DFT results

1. SrLaMgTaO6 [Pc]: HSE06 calculated minimum direct band gap 5.89 eV, calculated band-gap energy (incl. SOC) 5.83 eV, crystallographic density D$_x$ 6.91 g cm⁻³, energy relative to the most stable decomposition products -5 meV/atom
2. TaLiK$_2$Se$_2$S$_2$ [No. 42]: r2SCAN+rVV10 max. k_t² 5.0 %, d$_{33}$,max 20.1 pC/N, maximum longitudinal piezoelectric stress coefficient 0.36 C/m², largest transverse piezoelectric stress coefficient e$_{31}$,f of a film clamped in plane 0.42 C/m², maximum piezoelectric voltage constant g$_{33}$ 249.5 mV m/N, maximum energy harvesting figure of merit e$_{31}$,f²/ε 2.4 GPa